crystal & space group & system & theory & remark & result \\
\hline
Si & Fd-3m & V on Si's site at the extrinsic stacking fault on (111), charge +1 & r2SCAN & an electronic state is unsure; the charge may not stay on the guest; the cell has no gap, so the charge may not stay on the guest & m_V at the fault-plane nearest site 1.29 μ_B; μ(V) far from the fault 1.21 μ_B \\
Ta4N3 & I4/mmm & V on Ta's site, vacancy-ordered rock-salt structure, the lowest of the inequivalent sites & RPBE on r2SCAN geometries & - & local magnetic moment on V 0.28 μ_B \\
CuAl2 & I4/mcm & vanadium on the Cu site & optB86b-vdW on r2SCAN geometries & - & local magnetic moment on V 0.83 μ_B \\
TiAl3 & I4/mmm & V migration by the vacancy mechanism, starting from V on Al's site and a vacancy of Al, whose lowest pair has V moved to Ti's site & PBEsol on r2SCAN geometries & - & m_V at the TS 0 μ_B \\
Ti2AlN & P63/mmc & migration of the vanadium interstitial & r2SCAN & - & m_V at the TS 1.90 μ_B; V_rel (saddle point) 13.0 Å3; shortest V–Al separation in the transition-state geometry 2.57 Å; shortest V–Ti separation in the transition-state geometry 2.67 Å \\
HfN & Fm-3m & V replacing Hf at the metal-centered coherent twin boundary (cations on the twin plane), (111), & r2SCAN & - & m_V at the fault-plane nearest site 1.17 μ_B; μ(V) far from the fault 1.99 μ_B \\